compound & space group & case & theory & remark & result \\
\hline
slab model of the orthorhombic Pca21 HfO$_{2}$ (111) surface (free-standing, 4 cation layers) & - & spontaneous polarization along c, positive termination gains 1 F⁻ and negative termination has 1 O swapped for F, both per 45 Å² & r²SCAN+rVV10 & the same calculation in HSE06 missed its lab check; the k-mesh can miss a band edge & ionisation energy (from the bulk band edge, polarization's positive face) 7.92 eV; ionisation energy (from the bulk band edge, polarization's negative face) 7.34 eV \\
beta-gallia & C2/m & Sb-on-Ga substitution, 1 × 10²⁰ charge-neutral defects per cm³ on octahedral gallium sites & PBEsol (partly with r²SCAN force constants) + T-matrix and Boltzmann transport & the same calculation in r2SCAN missed its lab check; the longest shear waves are probably too slow & mean phonon-defect scattering rate from the force-constant change alone (1 THz) 0.94 ns⁻¹ \\
single gas-phase pair of neutral Ar and Pb atoms & - & lowest state found, a positive value means Pb is the positive end of the dipole & scalar-relativistic r²SCAN & - & dipole moment (2.2 Å apart) -2.72 D; dipole moment (2.4 Å apart) -2.12 D; dipole moment (2.6 Å apart) -1.60 D; dipole moment (2.8 Å apart) -1.19 D; dipole moment (3 Å apart) -0.88 D \\
reaction Mo(N(CH3)2)4* → Mo(N(CH3)2)3* + N(CH3)2* on Mo/N-terminated β-Mo2N(001) & - & - & rev-vdW-DF2 & - & Mo-N distance in the transition state (breaking bond) 2.69 Å; magnitude of the transition state's imaginary frequency (rigid slab) 61 cm-1; net Bader charge on the adsorbate in the transition state -0.87 e; zero-point correction to the forward barrier -0.04 eV \\
4H-SiC(000-1), otherwise H-terminated & - & reaction H(g) + CH3* → CH2* + H2(g) (abstraction by a radical) at a surface C atom, next to an H-covered C atom, in-plane cell area 0.98 nm² & HSE06-D3(BJ)//r²SCAN+rVV10 & not checked against measurements & adsorption energy before reaction (negative if bound) -0.04 eV; reaction energy (from the separated reactants to the separated products) -0.24 eV; reaction energy (from the separated reactants to the adsorbed products, before desorption) -0.31 eV; desorption energy of the gaseous product 0.07 eV \\
W on Ga's site with added H near the interface of amorphous Al2O3 on amorphous InGa3Zn2O8 & - & 6.3 Å into the amorphous InGa3Zn2O8 from interface 1 & DFT-r2SCAN & one site in one model; shallow levels aren't counted; includes a wider rearrangement of the stack & stable charge across the gap of amorphous InGa3Zn2O8 4 e \\
W_2 cluster on NH$_{2}$/H-terminated Si(100)-(2×1) (one NH$_{2}$ and one H per dimer, all NH$_{2}$ on the same side of the dimer row) & - & most stable structure found, including reactions with the surface & HSE06+D3(BJ)//r²SCAN+rVV10 & the same calculation in r2SCAN+rVV10 missed its lab check; may include a change of the surface itself; an atom lies within the surface; it reacts with the surface, and a lower structure may well be missing; the program warned about an electronic state & binding energy per atom against free atoms (positive if bound) 5.29 eV \\
single Cu adatom on Cu(111) with a 3:1 Cu:Mn mixed surface layer & - & - & transition-state theory on r²SCAN+rVV10 with PBEsol's prefactor & not checked against measurements; the added element's arrangement is assumed & rate per path of hopping in the easiest direction (25 °C) 250000 s⁻¹; rate per path of hopping in the easiest direction (100 °C) 6.2e+06 s⁻¹; rate per path of hopping in the easiest direction (250 °C) 2.4e+08 s⁻¹; rate per path of hopping in the easiest direction (400 °C) 1.8e+09 s⁻¹ \\
Si$_{44}$O$_{66}$ model of amorphous SiOₓ with x = 1.5 & - & reaction Si-Si + NH3 → Si-NH2 + H-Si of one molecule with one Si-Si bond, at one 2.34 Å bond picked as typical, with the attacked Si bonded to 2 O and 2 Si, and the leaving Si to 4 Si at angles of 96°, 97° and 104° to the bond & r²SCAN+rVV10 & not checked against measurements; the glass is a bond-switching model; other bonds change too & energy of the molecule beside the bond before it reacts (relative to the free gas and the empty glass) -0.68 eV \\
amorphous In-Zn oxide (In:Zn = 1:1) & - & In atom (bonded to 6 O; 2.98 Å from the defect) at an O vacancy holding two H (charge 0; as two H on metals; the missing O was bonded to 2 In and 1 Zn; nearest metals Zn at 1.9 Å, In at 2.0 Å, In at 2.1 Å, In at 3.1 Å and In at 3.4 Å) & DFT-r2SCAN & such values missed their lab check, which had only other elements; a learned potential made the glass; includes a lasting rearrangement of the glass & quadrupole coupling C_Q of ¹¹⁵In 103 MHz; field-gradient asymmetry η 0.81 \\
gas-phase I-loss channel [IrI$_{2}$]⁺ → [IrI]⁺ + I & - & - & ωB97M-V//ωB97X-D3(BJ) & not checked against measurements; includes a large, rough spin-orbit shift; a ground state's spin is unsure & dissociation energy at 0 K 2.10 eV \\
4H-SiC/SiO$_{2}$ heterostructure formed on the polar faces (model no. 4) & - & C atom (bonded to 3 Si at 1.88 Å; 0.0 Å from the defect's centre; 0.4 Å into the amorphous SiO2 from the interface at the Si face (0001) of 4H-SiC) at a C dangling bond (backed by three Si, a C adatom on the hollow site) (charge -1; 0.4 Å into the amorphous SiO2 from the interface at the Si face (0001) of 4H-SiC) in a stack & r²SCAN ΔSCF on HSE06 geometries & atoms' shifts narrowly missed their lab check; one small model of the interface & core-level C 1s binding-energy shift (relative to the same atom without the defect) -1.94 eV \\
the reaction SiClF2* → SiClF* + F* on Si-terminated tetragonal MoSi2(112) & - & - & harmonic transition-state theory on optB88-vdW//rev-vdW-DF2 & the same calculation in rev-vdW-DF2 missed its lab check on barriers; the saddle has no imaginary mode on a rigid slab & log10 of the forward rate constant in s⁻¹ (200 °C) 7.2; log10 of the forward rate constant in s⁻¹ (300 °C) 8.1; log10 of the forward rate constant in s⁻¹ (400 °C) 8.7; log10 of the backward rate constant in s⁻¹ (300 °C, per site at unit coverages) 7.8 \\
hexagonal molybdenum monophosphide & - & - & PBEsol + Boltzmann transport with electron-phonon scattering & the same calculation in r2SCAN missed its lab check & phonon-limited resistivity at 295 K (along a) 11.2 μΩ cm; phonon-limited resistivity at 295 K (along c) 8.17 μΩ cm; phonon-limited resistivity at 295 K (from the conductivity's mean over directions) 9.95 μΩ cm; electron mean free path at 295 K, as ρλ over the phonon-limited resistivity 11.0 nm \\
the fcc Ir(111) / 2 atomic planes of bcc Mo(110) / fcc Ir(111) junction & - & listed from the bottom up, matched at 15:14:15 surface cells, strained by up to 1.4%, each crystal's close-packed rows turned from the last one's by 11° then 11°, the two leads aligned & DFT-r2SCAN & an idealized interface; a layer is distorted or partly rebuilt; a lower structure may exist & net Bader charge per area of the lower Ir -5.4 e/nm²; net Bader charge per area of the Mo 10.8 e/nm²; net Bader charge per area of the upper Ir -5.4 e/nm² \\
zirconium(III) bromide (ZrBr$_{3}$) & P6$_{3}$/mcm & - & rev-vdW-DF2 & not checked against measurements; has imaginary modes; open d shells are described poorly without a U & harmonic free energy of formation at 200 °C (from solid Zr and Br2 gas at 1 bar) -1.340 eV/atom; harmonic free energy of formation at 300 °C (from solid Zr and Br2 gas at 1 bar) -1.283 eV/atom; harmonic free energy of formation at 400 °C (from solid Zr and Br2 gas at 1 bar) -1.226 eV/atom \\
clean TiN(100) & - & reaction InMe3 → C3H8In* + H* (by C-H scission, with the H going to the surface's N; InMe3 = trimethylindium), 1.16 nm² slab cell, gas phase at 10 Pa & transition-state theory on optB88-vdW//r²SCAN+rVV10 & r2SCAN+rVV10 missed its lab check on sticking probabilities; the product can fall back, so it assumes a further step that takes 1 s; with estimated vibrations & log10 of the net rate per site in s⁻¹, ignoring competing reactions (150 °C) -15.1; log10 of the net rate per site in s⁻¹, ignoring competing reactions (250 °C) -14.7; log10 of the net rate per site in s⁻¹, ignoring competing reactions (350 °C) -14.6; log10 of the net rate per site in s⁻¹, ignoring competing reactions (450 °C) -14.5 \\
SiI$_{3}$* on Si-terminated PtSi(011) (setting with b < a < c) & - & - & RPBE//rev-vdW-DF2 & the same calculation in rev-vdW-DF2 missed its lab check; a pose with a barely broken bond is lower; some starts fell apart, so it may be short-lived & formation energy (against HI(g), SiH4(g) and H2(g)) -2.35 eV \\
short-circuited metal-ferroelectric-metal capacitor of P4mm PbTiO$_{3}$(001) with SrO-terminated SrRuO$_{3}$(001) as the metal & - & 17 cation planes thick, ending in TiO2, cubic perovskite SrRuO3 strained to fit the film, abrupt single-domain model, with Al in place of all the outermost cations at its top interface, polarized toward the top interface & RPBE on r²SCAN+rVV10 geometries & not checked against measurements; carriers spilled into the film in r2SCAN+rVV10, so barriers and fields reflect a pinned band edge, not the interface & out-of-plane electric field in the film (negative if it opposes the polarization) -2.9 MV/cm \\
corundum (aluminium oxide) & - & defect pair of an interstitial H atom and an interstitial H atom, charge 0, atom: Al with 6 O at 1.90 to 1.96 Å, 2.0 Å from the defect & r²SCAN ΔSCF & such values missed their lab check, which had only other elements & core-level Al 2p binding-energy shift (relative to the perfect crystal) 0.27 eV; initial-state part of the Al 2p shift (relative to the perfect crystal) 0.33 eV; final-state (screening) part of the Al 2p shift (relative to the perfect crystal) -0.06 eV \\
the gas-phase dissociative ionization e⁻ + BBrI2 → BBrI + I⁺ + 2 e⁻ & - & - & CCSD(T)//ωB97X-D3(BJ) & not checked against measurements & thermochemical threshold energy at 0 K 13.54 eV \\
AbA-BcB-CbC-BaB-stacked 4-layer MoS$_{2}$ & - & stacking listed bottom to top, anions in uppercase & optB86b-vdW & not checked against measurements & spacing between the facing atomic planes of layers 1 and 2 (from the bottom) 3.036 Å; spacing between the facing atomic planes of layers 2 and 3 (from the bottom) 3.057 Å; spacing between the facing atomic planes of layers 3 and 4 (from the bottom) 3.037 Å \\
cubic Y2O3 & Ia-3 & N on O's site, charge -1 & DFT-r2SCAN & such values missed their lab check & initial-state O 1s binding-energy shift from the perfect crystal (mean over 4 atoms 3.0 Å from the defect's centre) -0.35 eV; initial-state O 1s binding-energy shift from the perfect crystal (one atom 3.2 Å from the defect's centre) -0.36 eV; initial-state O 1s binding-energy shift from the perfect crystal (mean over 4 atoms 3.5 Å from the defect's centre) -0.30 eV; initial-state O 1s binding-energy shift from the perfect crystal (mean over 2 atoms 3.7 Å from the defect's centre) -0.29 eV \\
elementary step AlCl2I* + * → AlCl2* + I* on Al3Ti(110) with Al termination & - & - & RPBE//rev-vdW-DF2 & - & activation barrier from the adsorbed reactant 0.06 eV; energy of the transition state relative to the gas-phase reactant -1.20 eV \\